Simulation summary

According to rev-vdW-DF2, RuCp2 adsorbed on W(110), with half a layer of O in threefold hollows (2×1) (0.88 intact molecules per nm²) (remark: not checked against measurements) has an E_slab+ads − E_slab − E_ads,free of -0.60 eV.
According to HISS, arsenic on the oxygen site in monoclinic hafnium oxide [P21/c] (at the O site with 3 Hf neighbors (average distance 2.08 Å), spin moment 0 μB in the +5 charge state and 1 μB in the +4 charge state, with the +4 charge state in a metastable structure) (remark: it has rearranged away from the named sites; one charge is never the lowest (negative U); the host also self-traps holes; such values missed their lab check) has a vertical photoluminescence energy for hole capture at charge +4 of 0.86 eV and a Franck-Condon photoionization energy for hole release from charge +5 of 4.59 eV.
According to ωB97M-V//PBE0-D3(BJ), the gas-phase reaction BEtCl2 → BCl2 + Et (remark: not checked against measurements) has a ΔH_diss(298 K) of the bond of 437.3 kJ mol⁻¹, a reaction Gibbs energy, ΔrG, at T = 298 K and p = 1 bar of 382 kJ mol⁻¹, a reaction Gibbs energy, ΔrG, at T = 500 K and p = 1 bar of 343 kJ mol⁻¹ and a reaction Gibbs energy, ΔrG, at T = 700 K and p = 1 bar of 305 kJ mol⁻¹.
According to RPBE//rev-vdW-DF2, the reaction PO* → O* + P* on Ru(0001) has an energy barrier for the surface reaction from the adsorbed initial state of 1.05 eV.
At the harmonic transition-state theory on optB88-vdW//rev-vdW-DF2 level, the surface step MoI4* + SiCl3* → MoI3* + SiCl3I* on the silicon-terminated (112) face of tetragonal MoSi2 (remark: the same calculation in rev-vdW-DF2 missed its lab check on barriers; the surface itself rearranges; only an estimate, as no saddle converged) shows a log10 of the forward rate coefficient in s⁻¹ per surface site at 200 °C, for unit coverages of the reactants of 0.8, a log10 of the forward rate coefficient in s⁻¹ per surface site at 300 °C, for unit coverages of the reactants of 2.9, a log10 of the forward rate coefficient in s⁻¹ per surface site at 400 °C, for unit coverages of the reactants of 4.3 and a log10 of the reverse reaction rate per site in s⁻¹ at unit coverages and 300 °C of 1.3.
At the B2GP-PLYP-D3(BJ)//ωB97X-D3(BJ) level, the gas-phase dissociation MeSO3H → SO2(OH) + CH3 (parent molecule: methanesulfonic acid) (remark: not checked against measurements) shows a bond cleavage energy at 0 K of 3.20 eV.
At the scalar-relativistic MP2 level, the isolated neutral Cl–Lu diatomic system (lowest-lying state found, measured from the free-atom dissociation limit) (remark: not checked against measurements) shows an E_int at R = 0.45 Å of 2311.3 eV, an E_int at R = 0.5 Å of 1650.4 eV, an E_int at R = 0.6 Å of 892.4 eV, an E_int at R = 0.7 Å of 523.0 eV, an E_int at R = 0.8 Å of 321.3 eV and an E_int at R = 0.9 Å of 199.7 eV.
According to DFT (r2SCAN), wurtzite AlN with Ca on 8.33% of the cation sites and Hf on 8.33% of the cation sites ((0001) film at +2% biaxial strain, one quasi-random Al40Ca4Hf4N48 cell, single domain) (remark: not checked against measurements) has an elastic constant C11 of 304 GPa, an elastic constant C12 of 116 GPa, an elastic constant C13 of 111 GPa, an elastic constant C33 of 244 GPa and an elastic constant C44 of 111 GPa.
According to DFT (r2SCAN), Al substituting for Ru at the metastable form of the coincidence interface of RuAl(110) with O-terminated α-quartz SiO2(0001) (substituting on the most open Ru site, one antisite atom per 1.26 nm², matched at 10:6 surface cells, rotated by 0°, SiO2 strained by 1.1% and -1%) (remark: not checked against measurements; an idealized interface, with no sites tried inside the SiO2; the partner has distorted; the clean interface may be only metastable; may not be fully relaxed; the host has moments that may be an artifact; the interface was relaxed in a higher electronic state) has a bulk-to-segregation-site energy difference for the solute, substitutional in bulk RuAl as reference (negative = exothermic segregation) of -2.62 eV.
At the rev-vdW-DF2 on r2SCAN+rVV10 geometries level, one Ar atom in amorphous Si2N2O (at one cell's bottleneck, in a ring of 6 Si, 2 N and 4 O atoms, centred 1.97 Å from the nearest atom of the undisturbed glass, closest contact Ar to N 2.38 Å) (remark: not checked against measurements; a learned potential made the glass) shows an Ea for permeation (highest transition state on the easiest route through the glass vs. the free gas) of 3.74 eV and a diffusion barrier (highest point on the lowest-barrier path through the glass, relative to the lowest-energy site) of 4.01 eV.
According to rev-vdW-DF2, interstitial oxygen just below the copper (111) surface (most favorable subsurface site in the top 2.15 Å for the most weakly adsorbed atom at a coverage of 5.9 O atoms per nm² (3 per supercell), the rest left on the surface) (remark: this method missed its lab check on pure metals; a host atom moved far off its site) has an energy referenced to oxygen adsorbed on the surface of 0.86 eV.
According to a collision-limit estimate on r2SCAN-D4//PBE0-D3(BJ), the gas-phase reaction Mo(NMe2)6 → Mo(NMe2)5 + NMe2 (remark: not checked against measurements) has a common logarithm of an upper bound on the high-pressure-limit rate constant in s⁻¹ at 200 °C of 1.8, a common logarithm of an upper bound on the high-pressure-limit rate constant in s⁻¹ at 300 °C of 5.3 and a common logarithm of an upper bound on the high-pressure-limit rate constant in s⁻¹ at 400 °C of 7.7.
At the DFT-PBEsol level, a rocksalt MgO/BeO (001) superlattice (2/2 cation-plane stacking, stress-free, P4/nmm, pseudocubic a ≤ b) (remark: not checked against measurements; the rock-salt cell is probably only metastable; the structure is a saddle, not a minimum) shows a unit cell parameter a of 4.057 Å, a cell length b of 4.057 Å, a c of 3.806 Å and a volume per f.u. of 15.66 Å³.
According to DFT (r2SCAN), interstitial H in amorphous In-Ga oxide (In:Ga = 1:5) (charge +1, as a hydroxyl whose O is bonded to Ga at 1.96 Å, In at 2.15 Å, with the next O 1.69 Å from H) (remark: a learned potential made the glass; this method's wavenumbers just missed their lab check) has a harmonic ν(O-H) of 3120 1/cm, an O–H bond distance of 0.995 Å and a q_Bader(H) of 0.61 e.
According to r2SCAN+rVV10, SiMe3Cl adsorbed on a free monolayer of WSe2 (0.66 intact molecules per nm²) has a Bader net charge on the adsorbed molecule or its fragments of -0.01 e and a shift in the local vacuum level above the surface upon adsorption of -0.27 eV.
According to r2SCAN+rVV10 + harmonic transition-state theory on rescaled rev-vdW-DF2 geometries and vibrations, outward N diffusion at IrAl(110) (Al/Ir termination) (2.0 N/nm², most stable site at 2.15–4.3 Å depth → most stable site at depth ≤ 2.15 Å) (remark: not checked against measurements; a whole plane shifted sideways, so it may depend on the slab's size) has a log₁₀(k/s⁻¹) at 200 °C of 10.0, a log₁₀(k/s⁻¹) at 300 °C of 10.5 and a log₁₀(k/s⁻¹) at 400 °C of 10.9.